DFT-r2SCAN predicts that Ba3Pt4Bi4 (C2/m) has a V/N of 29.5 A^3/atom.
When SiC (phase not stated) is measured, the ionisation energy is 6.46 eV (p-type; sum of electron affinity and band gap). DFT-r2SCAN gives the (11-20) surface of 4H-SiC (P63mc) an IP of 5.60 eV.
DFT-r2SCAN predicts that Tc3NaSb2 (C2/m) has a ρ_calc of 7.32 g/cm^3, a signed distance to the hull of all other phases (positive above) of -11 meV atom⁻¹, an atomization energy per atom of 4.34 eV per atom and a DOS at the Fermi level of 0.54 per eV per atom.
DFT-r2SCAN gives Al7CuSr2 (P4mm) a net magnetic moment μ of 0.00 Bohr magnetons per atom.
DFT-r2SCAN predicts that Rh48W15Ca (Fmm2) has a bulk modulus K of 299 GPa.
r2SCAN+rVV10 gives PbIn2Mg3Gd3 (P-62m) a ρ_calc of 6.94 g/cm^3, a signed distance to the hull of all other phases (positive above) of 44 meV atom⁻¹, an atomization energy per atom of 3.43 eV per atom and a DOS at the Fermi level of 0.36 per eV per atom.
DFT-r2SCAN predicts that GdGaAl (P-6m2) has a maximum atomic magnetic moment μ_max of 7.20 μB, a saturation magnetization of 0.00 T, an unsigned degree of spin polarisation at EF of 0.00 % and a FM stabilisation energy against the most favourable competing order of -13 meV per magnetic atom.
DFT-PBEsol gives Ga5Ag7 (C2/m) a modulus of rigidity of 20 GPa and an elastic modulus of 57 GPa.
DFT-r2SCAN predicts that Ga3Pd2La (P6/mmm) has a ρ_calc of 8.46 g/cm^3, a signed distance to the hull of all other phases (positive above) of 20 meV atom⁻¹, an atomization energy per atom of 4.24 eV per atom and a DOS at the Fermi level of 0.38 per eV per atom.
r2SCAN+rVV10 gives the (100) surface of Ta3Sb (Pm-3n) a WF of 3.93 eV.
r2SCAN+rVV10 predicts that α-Ti2Se has a ρ_calc of 6.01 g/cm^3, a signed distance to the hull of all other phases (positive above) of -26 meV atom⁻¹, an atomization energy per atom of 5.14 eV per atom and a DOS at the Fermi level of 0.64 per eV per atom.
DFT-r2SCAN gives MnTaSi(131) surface (P-62m) (remark: on the MnSi side of (131), nearest to Ta) an activation barrier Ea for H2(ads) dissociation calculated with the r2SCAN functional of 0.01 eV and a transition-state energy ETS for dissociative adsorption of H2 (r²SCAN) of -0.68 eV.
DFT-PBEsol predicts that Ruddlesden-Popper Ti2Ca3O7 has a bulk modulus K of 154 GPa.
DFT-r2SCAN predicts that a fluorine interstitial (F_i) in Ru2Ge3 (P-4c2) has a F binding energy (one added atom) of 0.29 eV, a lattice volume expansion due to a single fluorine interstitial of 10.2 Å3 and a net cell magnetic moment change ΔM for one added F atom of 1 μB.
the study of doping limits (r2SCAN, against HSE06's band edges) predicts that CuLa3SiS7 (P6_3) has an E_pin(p-type) − E_VBM of -0.01 eV and an n-type Fermi-level limit below EC of 0.374 eV.
Experiment gives Nd (phase not stated) a density of 7 g/cm³ (293 K, one allotrope, not named). DFT-r2SCAN gives fcc Nd (Fm-3m) a ρ_calc of 6.74 g/cm^3 and a DOS at the Fermi level of 1.299 per eV per atom.
r2SCAN+rVV10 gives Sn2AgNi(01-11) surface (P-3m1) (no spin) a surface energy σ of 1.24 J m-2.
Measurements on CuP2 (P21/c) find a density of 4.2 g/cm³. DFT-r2SCAN predicts that CuP2 (P21/c) has a ρ_calc of 4.35 g/cm^3, a signed distance to the hull of all other phases (positive above) of -23 meV atom⁻¹ and an atomization energy per atom of 3.73 eV per atom.
r2SCAN+rVV10 gives Sr3Te4 (C2/m) a calculated electronic band gap of 0.34 eV.
DFT-r2SCAN gives Sr3N2 (Ia-3) a modulus of rigidity of 24 GPa and an elastic modulus of 62 GPa.
DFT-r2SCAN gives RuZnLaSr3O8 (Amm2) a V/N of 13.8 A^3/atom.
As measured, Al2CaO4 (P21/c) has a density of 2.98 g/cm³ (printed as relative density). DFT-r2SCAN gives calcium ferrite-type Al2CaO4 a ρ_calc of 4.00 g/cm^3, a signed distance to the hull of all other phases (positive above) of 32 meV atom⁻¹ and an atomization energy per atom of 6.24 eV per atom.
DFT-r2SCAN gives GaPtZr6 (P4/mmm) a ρ_calc of 8.29 g/cm^3, a signed distance to the hull of all other phases (positive above) of 117 meV atom⁻¹, an atomization energy per atom of 5.73 eV per atom and a DOS at the Fermi level of 1.01 per eV per atom.
DFT-r2SCAN predicts that a neutral vacant copper site (VCu) in In2CuAsTe2 (I-4m2) has a total magnetic moment change ΔM upon vacancy formation of 0.00 μB.
DFT-r2SCAN gives MgCaSi2N4 (I-4) a calculated electronic band gap of 4.33 eV.
DFT-HSE06 gives InScTe3 (R3m) a calculated electronic band gap of 0.40 eV.
DFT-PBEsol gives Hf3Nb2Al3 (P63/mcm) a net magnetic moment μ of 0.00 Bohr magnetons per atom.
DFT-r2SCAN gives AlZn7La2(112) surface (P-4m2) (remark: on (112), N next to La and Zn, H to Al, La and Zn) a final-state energy for NH3 dissociation onto adjacent sites (r2SCAN) of -1.19 eV.
r2SCAN+rVV10 predicts that Ba3MgTl (Pmc21) has an enthalpy of formation of -0.22 eV per atom.
r2SCAN+rVV10 predicts that Cu2RhTi (P4mm) has a net magnetic moment μ of 0.00 Bohr magnetons per atom.
DFT-HSE06 predicts that GaPSe2S2 (P222) has a calculated Eg (direct) of 2.82 eV and a calculated band-gap energy (incl. SOC) of 2.57 eV.
r2SCAN+rVV10 predicts that ZnReB4C16N16 (P-3m1) has a bulk modulus K of 22 GPa.